First-principles data

| Crystal | Symmetry | System | Method | Remark | Axial ¹⁸³W hyperfine coupling b (A∥ = a + 2b) [MHz] |
|---|---|---|---|---|---|
| HfO2 | Pca21 | W on Hf's site, charge -3, spin 1/2, about C1 symmetry, nucleus: W with 5 O at 2.03 to 2.32 Å and 1 Hf at 2.92 Å, part of the defect and with the most spin | PBEsol on HSE06 geometries | transition-metal guests' couplings missed their lab check; the electron may be partly the host's own; the orbital term is left out, and may be large; the isotropic part lacks core polarization | -24.3 |